1. orthorhombic LaY3Si4 in Amm2, #38: DFT-r2SCAN D(E) averaged from about 0.4 eV below to about 0.4 eV above EF 0.551 states/eV per atom, VRH shear modulus G 59.84 GPa, isotropic Young's modulus in the Voigt–Reuss–Hill (VRH) scheme 144.5 GPa, E_mix (ref. LaSi and YSi, both Cmcm) 33.48 meV atom⁻¹, νH 0.207, vL (polycrystal) 5.862 km/s
2. rhombohedral Sc4Pd2AuIn in R-3m, #166, (11-20) face, 4.7 Å film: DFT-HSE06 calculated E_gap 0.00 eV
3. orthorhombic Zr2AuHg in Fmmm, #69: DFT-PBEsol average volume per atom 19.7 Å3/atom
4. rhombohedral Pb2SnBr6 in R-3m, #166, Ga on the Sn site, 1 in 4: DD-r2SCANH (remark: doubtful) calculated widest band gap in the vicinity of the Fermi level 1.495 eV
5. SrIn2Bi in Pmmn, (100) surface, 9.7 Å film: DFT-HSE06 work function 3.52 eV
6. cubic Ca2PtAu in Fm-3m, #225, neutral Pt-site vacancy, 32-atom cell: DFT-HSE06 D(E) averaged from about 0.4 eV below to about 0.4 eV above EF 0.407 states/eV per atom
7. orthorhombic Ti3Ta in Imm2, #44, (100) face, 5.6 Å film: DFT-r2SCAN average nearest-neighbor distance 2.690 angstrom, geometric slab thickness excluding atomic radii 4.398 angstrom, shortest interatomic distance d_min 2.621 angstrom
8. B4CO4, (110)-oriented film, about 12 Å thick (on the ordered crystal's own axes), with Se for the outermost O: DFT-r2SCAN ionization potential (IP) 5.56 eV
9. monoclinic YLuTa2O8 in C2, #5, F on the O site (site 4 of 4), 12.5% F: DFT-PBEsol cell spin magnetic moment 1 μ_B, highest spin moment of any atom 0.403 μ_B
10. monoclinic ScCu5Ga7 in Cm, #8, Al on the Ga site (next to 4 Cu, 9 Ga and 1 Sc), 1 in 14: SG4 (remark: doubtful: it includes the strain energy of another functional's geometry) substitution energy 0.00 eV
11. tetragonal Pt9AgCu2 in P4/mmm, #123, Pb on the Ag site, 1 in 4: SevenNet-0 (machine-learned potential) substitution energy -0.67 eV
12. rhombohedral Ce2Fe12Co5 in R-3m, #166, neutral Fe-site vacancy (9-fold site), 38-atom cell: DFT-PBEsol (remark: doubtful) average displacement of first-nearest-neighbor atoms away from the defect site -0.012 angstrom, maximum atomic displacement in the host lattice 0.125 angstrom
13. trigonal ordered Hg0.25Zn0.75S in P3m1, #156, (11-20) face, 3.9 Å film: DFT-PBEsol surface energy per unit area 0.31 J/m2
14. IrRhZnAl in F-43m, (110) surface, 6.3 Å film: optB88-vdW surface energy per unit area 2.08 J/m2
15. monoclinic HfSn3S2Se6 in P2/m, #10, Te on the S site, 1 in 4: HSE06+D3(BJ) (remark: doubtful: it includes the strain energy of another functional's geometry) substitution energy 0.90 eV
16. rhombohedral KInSbH in R3m, #160: DFT-HSE06 calculated minimum direct band gap 1.438 eV